DFT results

Fe2PVO7, (010) slab, t_film ≈ 8 Å, surface ∥ parent {11-20}_hex, Se replacing the outermost O / GGA-PBEsol / mean distance to the closest neighbouring atom 1.737 angstrom / thickness d from the bottommost to the topmost atom 8.493 angstrom / distance from a substituted site to the nearest host atom in the film 2.354 angstrom
BaVS3, (110) slab, thickness of about 11 Å, with substitution of the outermost S by Se / GGA-PBEsol / mean distance to the closest neighbouring atom 2.445 angstrom / thickness d from the bottommost to the topmost atom 9.967 angstrom / distance from a substituted site to the nearest host atom in the film 2.345 angstrom
Y2PtGa2, (010) slab, around 8 Å in thickness, indices relative to the ordered structure's axes, outermost Ga exchanged for Al / GGA-PBEsol / mean distance to the closest neighbouring atom 2.671 angstrom / thickness d from the bottommost to the topmost atom 6.758 angstrom / distance from a substituted site to the nearest host atom in the film 2.468 angstrom
Ti2TaNi2Al5 in P4/mbm, (101) surface, 5.3 Å film / r²SCAN / mean distance to the closest neighbouring atom 2.432 angstrom / extent of the slab's atomic coordinates along the surface normal 4.673 angstrom / shortest interatomic contact 2.289 angstrom
VRh5 in Cmmm, no. 65, (010) slab, 5.6 Å thick / r²SCAN / mean distance to the closest neighbouring atom 2.583 angstrom / extent of the slab's atomic coordinates along the surface normal 3.523 angstrom / shortest interatomic contact 2.582 angstrom
SrAgBi in P4/nmm, no. 129, (001) slab, 15.0 Å thick / r²SCAN / mean distance to the closest neighbouring atom 3.135 angstrom / extent of the slab's atomic coordinates along the surface normal 12.03 angstrom / shortest interatomic contact 3.035 angstrom
orthorhombic-I HfO2, (010) slab, 10.0 Å thick / HSE / mean distance to the closest neighbouring atom 2.051 angstrom / extent of the slab's atomic coordinates along the surface normal 9.201 angstrom / shortest interatomic contact 1.967 angstrom
YbNi2Si2 in I4/mmm, no. 139, (100) slab, 5.8 Å thick / r²SCAN / mean distance to the closest neighbouring atom 2.370 angstrom / extent of the slab's atomic coordinates along the surface normal 4.089 angstrom / shortest interatomic contact 2.187 angstrom